Simulation summary

[DD-RSH-CAM] Zn4SeS3 (space group P-43m), interstitial Cu, an ordered alloy (remark: a lower state may be missing; a charge may not be stable; this method missed its lab check): highest thermodynamically stable charge state = 2 e
[r2SCAN+rVV10 with HSE06 band edges] stibnite antimony(III) sulfide (space group Pnma), barium substitutional on antimony, Wyckoff position 4c, coordinated by 6 S at an average distance of 2.84 Å (remark: this method missed its lab check): highest thermodynamically stable charge state = 1 e, lower limit of the stable charge states = -1 e